Computed values

[RPBE] Si DB backed by three O atoms near the Si0.5Ge0.5(001)/SiO2 interface, Si0.5Ge0.5 strained to Si, 3.6 Å into the amorphous SiO2 from interface 2, total charge 0, reaction: Si• + H2S → Si-SH + H (remark: one path at one site in one model; an end point may not be fully relaxed; no saddle lies above both ends; not checked against measurements): forward barrier = 0.31 eV, reverse barrier = 0.00 eV
[ωB97X-D3(BJ)] transition state of the gas-phase ligand exchange Co(EtCp)2 + AlH3 → CoH(EtCp) + AlH2(EtCp), quartet path, step 1 of 2: Co-C distance (bond that the reaction breaks) = 2.20 Å, Co-C Mayer bond order (bond that the reaction breaks) = 1.39, Al-H distance (bond that the reaction breaks) = 1.60 Å, Al-H Mayer bond order (bond that the reaction breaks) = 0.90, Co-H distance (bond that the reaction forms) = 2.82 Å, Co-H Mayer bond order (bond that the reaction forms) = 0.05
[ωB97X-D3(BJ)] pre-reaction complex of the gas-phase protolysis NbCl5 + PH3 → Nb(PH2)Cl4 + HCl, 2S+1 = 1: entropy at 298 K and 1 bar relative to the separated reactants = -145.2 J/(mol K), total Hirshfeld charge on the first reactant's atoms = -0.23 e
[DFT-HSE06] a regular As-As bond with added NH near the interface of Al2O3 on As-terminated In0.5Ga0.5As(001), 1.2 Å into the In0.5Ga0.5As from interface 1, the upper As-terminated (001) face of In0.5Ga0.5As against Al2O3 (remark: one site in one model): net spin moment (charge state +1) = 1 μB, largest Hirshfeld spin of one atom, on As (charge state +1) = 0.50 μB
[RPBE//rev-vdW-DF2] adlayer of CO on Al/Cu-terminated η2-CuAl(001) (axes b < c < a), simulation cell of 1.23 nm² in the surface plane (remark: not checked against measurements): mean adsorption energy per adsorbate (negative if bound) (0.8 per nm²) = -0.46 eV, mean adsorption energy per adsorbate (negative if bound) (4.1 per nm²) = -0.37 eV, mean adsorption energy per adsorbate (negative if bound) (5.7 per nm²) = -0.37 eV, mean adsorption energy per adsorbate (negative if bound) (8.1 per nm²) = -0.33 eV, mean adsorption energy per adsorbate (negative if bound) (9.7 per nm²) = -0.29 eV, mean adsorption energy per adsorbate (negative if bound) (12.2 per nm²) = -0.12 eV
[DD-PBE0 on HSE06 geometries] sinoite (Si2N2O), cobalt dopant on a silicon site (Co_{Si}), charge -2, spin 3/2, about C1 symmetry, nucleus: Si with 1 O at 1.56 Å and 3 N at 1.74 to 1.75 Å, 3.13 Å from the atom with the most spin (remark: the isotropic part lacks core polarization): isotropic ²⁹Si hyperfine coupling a = -4.27 MHz, axial ²⁹Si hyperfine coupling b (A∥ = a + 2b) = -0.56 MHz
[TASK on r²SCAN geometries] InGaZnO4 (R3m) with Pb on 25% of the Ga sites (3.1×10²¹ cm⁻³), crystal with Ga and Zn in separate layers, periodic array of neutral dopants, at the undoped r2SCAN lattice, no spin-orbit coupling (remark: not checked against measurements; its carriers are neither clearly free nor bound): shift of the valence band edge on doping (aligned at the host's cores) = -0.001 eV, spectral weight kept by the valence band edge = 92 %, share of the valence band edge on Pb = 0.2 %, spin splitting of the valence band edge (minority minus majority) = 0.040 eV
[ωB97M-V/SMD//B3LYP-D4 with no outer waters] [Ru(C2H3N3)(H2O)5]²⁺(aq) + C2H3N3(aq) ⇌ [Ru(C2H3N3)2(H2O)4]²⁺(aq) + H2O, ligand, in any protonation state: 1,2,4-triazole (remark: this method missed its lab check; the method's mean absolute error on like measurements is 9.3 log units): log10 of the binding constant at 25 °C = 7.0, standard Gibbs energy of reaction at 25 °C = -40.1 kJ/mol
[DFT-HSE06] 2H-AlN, defect pair of a germanium dopant on an aluminum site and a titanium dopant on an aluminum site (Ge_{Al}–Ti_{Al}), charge +1, spin 1/2, about Cs symmetry, nucleus: Al with 4 N at 1.87 to 1.90 Å, 3.16 Å from the atom with the most spin, mean of 2 alike: quadrupole coupling eQVzz/h of ²⁷Al = 2.15 MHz, field-gradient asymmetry η = 0.84, net spin on the atom (in its Voronoi cell) = 0.003 electrons, net s spin on the atom (in its PAW sphere) = 0.001 electrons, net p spin on the atom (in its PAW sphere) = 0.001 electrons
[PBEsol on r²SCAN geometries] amorphous La2O3 with one added Sn atom, averaged over the lowest-energy site in each cell (remark: not checked against measurements; a learned potential made the glass; this method may prefer other sites): transition level above valence band (+4/+2) = 1.08 eV, transition level above valence band (+2/0) = 2.64 eV
[DFT-HSE06] alpha-quartz SiO2 (space group P3221), defect pair of a zirconium dopant on a silicon site and interstitial copper (Zr_{Si}–Cu_{i}), charge 0, spin 1/2, about C1 symmetry, nucleus: Zr with 4 O at 1.93 to 2.00 Å and 1 Cu at 2.61 Å, part of the defect, 2.61 Å from the atom with the most spin (remark: not checked against measurements; this charge is never the stable one): quadrupole coupling eQVzz/h of ⁹¹Zr = 31.3 MHz, field-gradient asymmetry η = 0.72
[r²SCAN+rVV10//rev-vdW-DF2] reaction N2H4* → 2 NH2* on Ru(10-15) precovered with 1.2 chd per nm², 1.69 nm² cell, chd: 1,3-cyclohexadiene (remark: the same calculation in rev-vdW-DF2 missed its lab check on clean surfaces' barriers; any barrier to entering the layer is left out): energy of the transition state relative to the gas-phase reactant = -1.47 eV
[PBEsol ΔSCF on r²SCAN+rVV10 geometries] clean p(2×2)-reconstructed Si0.5Ge0.5(100) surface with asymmetric dimers, F atom (bonded to Si of the surface; F-surface Si 1.61 Å) of reacted XeF2 (split into Xe (with no bond to the surface) and 2 × F (on Si)), at a coverage of 0.82/nm² (remark: its lab check passed, but had no case like this; one random arrangement of the alloy; other products may be lower): core-level F 1s binding energy (from the vacuum level of the adsorbate-free surface, calibrated to one measured line) = 690.30 eV
[optB88-vdW//rev-vdW-DF2] the reaction SiH3Cl* → SiH2Cl* + H* on Si-terminated tetragonal MoSi2(112) precovered with 5.6 I per nm², 1.24 nm² cell (remark: the same calculation in rev-vdW-DF2 missed its lab check on clean surfaces' barriers; the surface itself rearranges; the layer rearranges into a higher form than its reference, and a lower one may exist; an adsorbed state may be short-lived; the search may have missed a lower arrangement of the layer): reverse activation barrier from the separately adsorbed products = 1.07 eV
[harmonic transition-state theory on RPBE//rev-vdW-DF2] reaction SiBr* + H* → HBr* + Si* on Si/Ti-terminated C54-TiSi2(131) (axes a < b < c) (remark: the saddle is mainly another motion than the bond's breaking): log10 of the backward rate constant in s⁻¹ (300 °C, per site at unit coverages) = 11.8
[LAK on r²SCAN geometries] amorphous In-Ga mixed oxide with a molar In-to-Ga ratio of 1:5, In atom (bonded to 6 O; 2.79 Å from the defect) at interstitial H (charge +1; as a hydroxyl; nearest metals Ga at 2.5 Å, In at 2.6 Å, Ga at 2.6 Å, Ga at 2.7 Å and In at 2.8 Å) (remark: such values missed their lab check, which had only other elements; a learned potential made the glass): quadrupole coupling C_Q of ¹¹⁵In = 138 MHz
[DFT-HSE06] ordered Hf0.5Zr0.5O2 (space group Pc), sulfur dopant on an oxygen site (S_{O}), O position, neighbour shell 2 Hf + 2 Zr averaging 2.19 Å, spin moment 0 μB at q = +4, 1 μB at q = +3, metastable at q = +3 (remark: it has rearranged away from the named sites; one charge is never the lowest (negative U); the carrier changes its orbital on the way; one vibration describes it poorly; the host also self-traps holes; such barriers missed their lab check, and real ones can be far lower): classical capture barrier from the configuration-coordinate curves (hole capture at charge +3) = 0.00 eV, Marcus capture barrier (hole capture at charge +3) = 0.02 eV
[DFT-PBEsol] cobalt grain boundary diffusion in fcc copper at the Σ9 (114)[1-10] symmetric tilt GB (remark: the same calculation in r2SCAN missed its lab check): migration barrier of the pair of substitutional Co and a vacancy on Cu sites (along [1-10]) = 0.63 eV, migration barrier of the pair of substitutional Co and a vacancy on Cu sites (along [22-1]) = 0.71 eV, migration barrier of the Co interstitial or interstitialcy (along [1-10]) = 0.55 eV, migration barrier of the Co interstitial or interstitialcy (along [22-1]) = 0.66 eV
[DFT-HSE06] β-Ga2O3 (space group C2/m), Ca on Ga's site next to a vacancy of O, on the Ga site with 4 O neighbours at a mean 1.84 Å and the O site with 3 Ga neighbours at a mean 1.91 Å, net spin 1 μB at charge +2 and 0 μB at charge +1, in a metastable form at charge +1 (remark: the host also self-traps holes; such barriers missed their lab check, and real ones can be far lower): classical capture barrier from the configuration-coordinate curves (hole capture at charge +1) = 0.10 eV
[binary-encounter-Bethe (BEB) theory on G0W0 levels//ωB97X-D3(BJ)] gaseous Te(SiH3)Cl, name: chloro(silyl)tellurium (remark: not checked against measurements): electron energy at the peak of the ionization cross section = 57 eV
[r²SCAN+rVV10] single-atom F adsorbate on free-standing monolayer 2H-WS2 at −2% biaxial strain (remark: such values missed their lab check): transition level above valence band (+1/0) = 0.25 eV, transition level below conduction band (+1/0) = 1.85 eV, transition level relative to the vacuum level (+1/0) = -5.61 eV, transition level above valence band (0/-1) = 0.97 eV, transition level below conduction band (0/-1) = 1.13 eV, transition level relative to the vacuum level (0/-1) = -4.89 eV
[PBE0-D3(BJ)/SMD//B3LYP-D4] aqueous oxidation of the Si-P bond of SiH2(OH)-PH2 (a cluster model of phosphorus-doped silicon) by H2O2 with HCl, stepwise oxidation mechanism, with 3 additional explicit waters, etchant as a preformed complex at 1 M (remark: this method missed its lab check): Gibbs energy of the reactant complex relative to the separated reactants (25 °C) = 13.2 kJ/mol, Gibbs energy of the first transition state relative to the separated reactants (Si-O forms and 2 H transfers, 25 °C) = 56.8 kJ/mol, Gibbs energy of the intermediate relative to the separated reactants (adduct, 25 °C) = 45.1 kJ/mol, Gibbs energy of the second transition state relative to the separated reactants (P-O forms, Si-P breaks, O-O breaks and H transfer, 25 °C) = 82.2 kJ/mol, Gibbs energy of the product complex relative to the separated reactants (25 °C) = -399.3 kJ/mol
[G0W0@ωB97X-D3(BJ)//ωB97X-D3(BJ)] gaseous TaF5(NHMe2), name: (dimethylamine)pentafluorotantalum (remark: not checked against measurements): binding energy of occupied level 7 (counted from the highest, with levels of like energy grouped) = 15.2 eV, binding energy of occupied level 8 (counted from the highest, with levels of like energy grouped) = 15.4 eV, binding energy of occupied level 9 (counted from the highest, with levels of like energy grouped) = 16.1 eV, binding energy of occupied level 10 (counted from the highest, with levels of like energy grouped) = 16.3 eV, binding energy of occupied level 11 (counted from the highest, with levels of like energy grouped) = 16.6 eV, binding energy of occupied level 12 (counted from the highest, with levels of like energy grouped) = 16.9 eV
[harmonic transition-state theory on RPBE//rev-vdW-DF2] reaction Ir(EtCp)* + O* → Ir(cyclo[C(CH2CH2)CHCHCHCH])* + OH* on Ir(100): log10 of the forward rate constant in s⁻¹ (200 °C, per site at unit coverages) = -2.4, log10 of the forward rate constant in s⁻¹ (300 °C, per site at unit coverages) = 0.1, log10 of the forward rate constant in s⁻¹ (400 °C, per site at unit coverages) = 1.8
[DFT-PBEsol] Ga-Gd codoped zincblende AlN with 16.7% and 16.7% of the cations replaced, respectively, zero external stress, random alloy modelled by one Al32Ga8Gd8N48 SQS (remark: not checked against measurements): lattice constant a = 4.543 Å
[RPBE on r²SCAN geometries] La on Ni's site in amorphous Ni50Ta50, mean over sites (remark: not checked against measurements; a learned potential made the glass; only 2 sites gave a value): substitution energy (against bulk La and bulk Ni) = 3.24 eV
[r²SCAN+rVV10] slab model of the tetragonal ZrO2 (101) surface (P42/nmc, free-standing, 6 cation layers), p(1×2), bare surfaces, 1 Si_Zr per 91 Å² cell in the top cation layer, hkl on a = 3.6, b = 3.6, c = 5.2 Å (remark: this method missed its lab check): segregation energy from the film's middle (negative if favorable) = -0.255 eV per Si
[LC-ωPBE-D3(BJ)/SMD//B3LYP-D4] wet-etch step in which aqueous F⁻ breaks the Si-Ge bond of the SiGe cluster model Si(OH)2F-GeH3, 1 M etchant, 3 more waters treated explicitly, associative channel (remark: this method missed its lab check): Gibbs energy of the product complex relative to the separated reactants (25 °C) = -83.3 kJ/mol
[r²SCAN+rVV10] a-HfO2 surface at a coverage of 6.7 OH/nm², band of the bend of OH bonded to two Hf (mixed with the rock of CH3 bonded to Si; the lower in wavenumber of 2 such; 2 modes per cell) at the reacting site after the step O-H* + SiMe3(NMe2) → O-SiMe3* + HNMe2, lateral cell size 1.2 nm² (remark: not checked against measurements; one small patch, and a learned potential made the glass; the product may have lower forms): infrared intensity (per cell, field normal to the surface) = 31 km/mol
[DFT-r2SCAN] amorphous Ga-Zn oxide (Ga:Zn = 5:1), O atom (bonded to 2 Ga at 1.79 Å), defect-free, quenched sample 8 (remark: such values missed their lab check; a learned potential made the glass; the sign means little, as η is near 1): quadrupole coupling C_Q of ¹⁷O = 4.37 MHz, field-gradient asymmetry η = 0.94
[r²SCAN+rVV10 on rescaled r²SCAN geometries] NiSi (nickel silicide) (space group Pnma), interstitial phosphorus (P_{i}), lowest-energy site, P referenced to gas-phase P2 (remark: not checked against measurements; the lowest interstitial has a host atom off its site, which may take a high barrier to reach; in the undisturbed crystal it would dissolve less, bind to vacancies much more strongly and perhaps move faster): solution energy (without zero-point energy) = 1.64 eV, solution energy (with zero-point energy from r2SCAN) = 1.68 eV
[ωB97M-V/C-PCM//B3LYP-D4] aqueous-phase Si-N cleavage by HF + H3PO4 in SiH(OH)2-NHSiH3 (SiN cluster model), 3 additional explicit water molecules, 1 M preassociated etchant, associative pathway (remark: this method missed its lab check; ωB97M-V's Si-N barriers are far below those from measured etch rates): Gibbs energy barrier at 25 °C (largest rise from the reactants or any minimum reached first) = 47.3 kJ/mol, log10 of the Eyring rate per bond in s⁻¹ (25 °C, 1 mol/L of preassociated etchant) = 4.5